DFT results

compound & space group & functional & remark & enthalpy of formation [eV atom⁻¹] \\
\hline
trigonal indium tin antimonide InSnSb & P3m1 & rMS-RPBEl & doubtful: it includes the strain energy of another functional's geometry & 0.00 \\